First-principles data

optB88-vdW//rev-vdW-DF2 run on adsorbed CH2 on the aluminum-terminated (001) surface of θ-phase CuAl2 already carrying 4.1 CH3 per square nanometer, periodic surface cell of 1.46 square nanometres (remark: the same calculation in rev-vdW-DF2 missed its lab check on clean surfaces; the surface itself rearranges) finished: formation energy relative to CH4(g) and H2(g) = 0.09 eV, E_ads − E_ads(clean surface), positive if weaker = -0.11 eV
r²SCAN run on N on O's site in amorphous In-Ga oxide (In:Ga = 2:1), at an O site originally bonded to Ga at 1.85 Å, In at 2.17 Å, In at 2.18 Å, Ga at 2.23 Å, Fermi level at the conduction band minimum, against ½N2 and ½O2 (remark: a learned potential made the glass; not checked against measurements, and a related check on crystals missed; a single hole may be bound too weakly; one site in one model) finished: defect formation energy, q = 0 = 4.69 eV
optB88-vdW//rev-vdW-DF2 run on surface-bound B2 on silicon-terminated tetragonal WSi2(112) (remark: the same calculation in rev-vdW-DF2 missed its lab check) finished: formation energy relative to BH3(g) and H2(g) = -1.02 eV
HISS run on an O vacancy near the interface of amorphous Al2O3 on amorphous In3GaZn2O8, 4.2 Å into the amorphous In3GaZn2O8 from interface 2, at a site bonded to 3 In, Fermi level at the VBM of amorphous In3GaZn2O8, against O2 molecules (remark: one site in one model; the defect moves or rebonds away from this site; not converged with the cell's size; a lower structure may be missing; not checked against measurements) finished: formation energy (q = +2) = -3.00 eV
optB88-vdW//rev-vdW-DF2 run on CH2NC on the Si-terminated IrSi(011) surface (axes b < a < c) (remark: the same calculation in rev-vdW-DF2 missed its lab check) finished: formation energy (gas-phase references: CH4, NH3, H2) = 2.80 eV
rev-vdW-DF2 run on CH2C on Al/Rh-terminated RhAl(110) (remark: this method missed its lab check) finished: formation energy relative to CH4(g) and H2(g) = 2.64 eV
RPBE//rev-vdW-DF2 run on Hf(CH2)(CH3) on Hf/N-terminated HfN(100) (remark: the same calculation in rev-vdW-DF2 missed its lab check) finished: formation energy relative to Hf(s), CH4(g) and H2(g) = 2.00 eV
optB88-vdW//rev-vdW-DF2 run on Ir adatom on I/Ir(111) at a precoverage of 3.9 I per nm², periodic surface cell of 1.03 square nanometres (remark: the same calculation in rev-vdW-DF2 missed its lab check on clean surfaces) finished: formation energy with respect to Ir(s) = 1.36 eV, E_ads − E_ads(clean surface), positive if weaker = -0.38 eV
HSE06 (relaxed in HSE06) run on F on O's site in amorphous Ga-Zn oxide (Ga:Zn = 1:5), at an O site originally bonded to Zn at 1.96 Å, Zn at 2.00 Å, Zn at 2.02 Å, Zn at 2.03 Å, Fermi level at the conduction band minimum, against ½F2 and ½O2 (remark: a learned potential made the glass; not checked against measurements; one site in one model) finished: defect formation energy, q = +1 = -0.43 eV
HSE06 run on O interstitial in amorphous Ga-Zn-O (Ga:Zn = 1:1), at a site where it rests at charge 0 as a peroxide ion, with O bonded to Zn at 1.99 Å, Ga at 2.01 Å, and O bonded to Ga at 1.89 Å, Fermi level at the conduction band minimum, against ½O2 (remark: a learned potential made the glass; not checked against measurements, and a related check on crystals missed; one site in one model) finished: defect formation energy, q = 0 = 1.04 eV
r2SCAN+rVV10 run on V_O near the a-HfO2/1L-WS2 interface, HfO2 (amorphous), 5.2 Å in from interface 1, site with hafnium coordination 4, μe at the valence band top of WS2 (monolayer), energy referred to O2 molecules (remark: one site in one model; not checked against measurements) finished: formation energy (q = +1) = 4.52 eV, formation energy (q = 0) = 6.40 eV
HSE06 (relaxed in HSE06) run on O-site N dopant in a-Ga2O3, O position with first-shell Ga at 1.83, 1.93, 1.95 Å in the undefected host, EF at the CB minimum, (1/2)N2 and (1/2)O2 as energy references (remark: a learned potential made the glass; not checked against measurements, and a related check on crystals missed; one site in one model) finished: defect formation energy, q = +1 = 6.14 eV, defect formation energy, q = 0 = 4.72 eV, defect formation energy, q = -1 = 2.86 eV
HSE06 run on interstitial H atom in the vicinity of the a-SiO2/a-InGaZnO4 interface, 1.5 Å into the amorphous SiO2 from interface 1, bonded to 1 O in charge +1 and to 1 In + 1 Zn in charge -1, EF at the VBM of amorphous InGaZnO4, vs. H2 molecules (remark: one site in one model; not converged with the cell's size; its depth differs with its charge; not checked against measurements) finished: formation energy (q = -1) = 4.57 eV
HSE06 run on one added water molecule (whole or as two hydroxyls) in amorphous In-Ga oxide (In:Ga = 1:1), at a site beside a void where it rests at charge 0 as two hydroxyls, with O bonded to In at 2.16 Å, In at 2.31 Å, In at 2.50 Å, and O bonded to Ga at 1.95 Å, In at 2.35 Å, In at 2.38 Å, Fermi level at the conduction band minimum, against water vapour (remark: a learned potential made the glass; not checked against measurements, and a related check on crystals missed; without dispersion; one site in one model) finished: defect formation energy, q = 0 = -0.68 eV
RPBE//rev-vdW-DF2 run on CH3N(CH)NH2 adsorbed on the Ni (111) facet (remark: the same calculation in rev-vdW-DF2 missed its lab check) finished: formation energy (gas-phase references: CH4, NH3, H2) = 4.39 eV
r²SCAN run on N on O's site in amorphous In-Zn oxide (In:Zn = 1:3), at an O site originally bonded to Zn at 1.95 Å, Zn at 1.99 Å, Zn at 2.04 Å, In at 2.08 Å, Fermi level at the conduction band minimum, against ½N2 and ½O2 (remark: a learned potential made the glass; not checked against measurements, and a related check on crystals missed; a single hole may be bound too weakly; one site in one model; may include the glass's own relaxation) finished: defect formation energy, q = 0 = 4.59 eV
HISS run on F interstitial in amorphous In-Zn-O (In:Zn = 1:5), fluoride site at q = -1, F–Zn bond lengths 1.98 and 1.98 Å, Fermi level at the CBM, referenced to ½F2 (remark: a learned potential made the glass; not checked against measurements; one site in one model) finished: defect formation energy, q = -1 = -3.88 eV
r2SCAN+rVV10//rev-vdW-DF2 run on Mo(CO)4 adsorbed on Si-terminated tetragonal MoSi2(112) (remark: the same calculation in rev-vdW-DF2 missed its lab check; some starts fell apart, so it may be short-lived) finished: E_f (vs. Mo(s), CH4(g), H2O(g), H2(g)) = 6.95 eV
rev-vdW-DF2 run on Ru adatom bearing a cyclic C(CHCH3)CHCHCHCH ligand on Ru(10-11) (remark: this method missed its lab check) finished: formation energy relative to Ru(s), CH4(g) and H2(g) = 5.40 eV
RPBE//rev-vdW-DF2 run on cyclo[CH(SiCl2)CHCHCHCH] adsorbed on Ni/Si-terminated NiSi(010) (axes b < a < c) (remark: the same calculation in rev-vdW-DF2 missed its lab check) finished: formation energy with HCl(g), SiH4(g), CH4(g) and H2(g) as reference species = 4.19 eV
r2SCAN+rVV10//rev-vdW-DF2 run on Ni(CH2CHCH2)(CH2CCH2) adsorbed on Si-terminated NiSi2(111) (remark: the same calculation in rev-vdW-DF2 missed its lab check) finished: formation energy relative to Ni(s), CH4(g) and H2(g) = 5.41 eV
optB88-vdW//rev-vdW-DF2 run on Mo(C2H5)Br3 adsorbed on Mo(110) (remark: the same calculation in rev-vdW-DF2 missed its lab check; some starts fell apart, so it may be short-lived) finished: E_f (vs. Mo(s), HBr(g), CH4(g), H2(g)) = -4.60 eV
rev-vdW-DF2 run on C2H5 adspecies on the Si termination of TaSi2(10-12) (remark: this method missed its lab check) finished: formation energy relative to CH4(g) and H2(g) = 0.62 eV
HISS run on oxygen interstitial defect in amorphous In-Ga-Zn oxide of metal composition In:Ga:Zn = 1:3:6, site forming a peroxide in charge state 0, one O bonded to Ga (1.88 Å) and Zn (2.04 Å), the other to Ga (1.99 Å) and Zn (2.00 Å), Fermi level at the CBM, relative to ½O2 (remark: a learned potential made the glass; not checked against measurements, and a related check on crystals missed; a single hole may be bound too weakly; one site in one model; a lower form of another sort isn't counted) finished: defect formation energy, q = -1 = 0.59 eV
rev-vdW-DF2 run on SiBr2I adsorbate on the silicon-terminated (111) face of TiSi2 in the C54 structure (remark: this method missed its lab check) finished: formation energy with HBr(g), SiH4(g), HI(g) and H2(g) as reference species = -3.41 eV
optB88-vdW//rev-vdW-DF2 run on cyclo[CH2CH2CH2CHCHCH] adsorbed on Al-terminated γ-TiAl(110) (remark: the same calculation in rev-vdW-DF2 missed its lab check) finished: formation energy relative to CH4(g) and H2(g) = 4.98 eV
rev-vdW-DF2 run on Ti(CH3CH(CH3)OH)N adsorbed on N/Ti-terminated TiN(100) (remark: this method missed its lab check) finished: formation energy referenced to solid Ti and gas-phase CH4, H2O, NH3 and H2 = 1.92 eV
RPBE//rev-vdW-DF2 run on NH adsorbed on the Rh (211) facet (remark: the same calculation in rev-vdW-DF2 missed its lab check) finished: formation energy relative to NH3(g) and H2(g) = 0.25 eV
optB88-vdW//rev-vdW-DF2 run on AlHCl adspecies on the Al termination of Al3Ti(110) (remark: the same calculation in rev-vdW-DF2 missed its lab check) finished: E_form (ref. Al(s), HCl(g)) = -2.01 eV
rev-vdW-DF2 run on atomic O adsorbed on N-terminated ε-TaN(10-11) (remark: this method missed its lab check) finished: formation energy relative to H2O(g) and H2(g) = -2.29 eV
r²SCAN run on N_O in amorphous In-Ga-Zn-O (In:Ga:Zn = 1:1:4), EF at CBM, vs. ½N2 and ½O2, original O-site coordination: 1 Ga (1.82 Å) + 2 Zn (1.90, 1.94 Å) (remark: a learned potential made the glass; not checked against measurements, and a related check on crystals missed; a single hole may be bound too weakly; one site in one model) finished: defect formation energy, q = 0 = 4.37 eV
rev-vdW-DF2 run on SiH2OC(CH3)(CHC(CH3)(O)) adsorbed on Si-terminated CoSi2(111) (remark: this method missed its lab check) finished: formation energy with CH4(g), H2O(g), SiH4(g) and H2(g) as reference species = 3.22 eV